- Co4AgAl5 (P4/mmm, no. 123): HSE06 N(E) within ~0.2 eV of EF 0.260 states/eV per atom, spin polarisation in the vicinity of the Fermi level -3.91 %, max. atomic spin moment ms 1.205 Bohr magnetons
- LuMn2Sn2 (I4/mmm, no. 139), -4.5% biaxial (100) strain at constant perpendicular cell length: HISS (remark: not the ground state; doubtful) N(E) within ~0.2 eV of EF 0.465 states/eV per atom, max. atomic spin moment ms 4.380 Bohr magnetons, E(ε) − E(0) 47.15 meV/atom, mean biaxial stress (tension positive) -8.017 GPa
- ZrNbSnS6 (Cm, no. 8): OFR2 N(E) within ~0.2 eV of EF 0.320 states/eV per atom
- Fe3Sn (Pm-3n, no. 223): LAK N(E) within ~0.2 eV of EF 0.340 states/eV per atom, spin polarisation in the vicinity of the Fermi level -43.76 %, max. atomic spin moment ms 2.921 Bohr magnetons; vs measured: Fe3Sn (D0_19, P63/mmc): ordered moment 2.27 μB (for Fe, 77 K)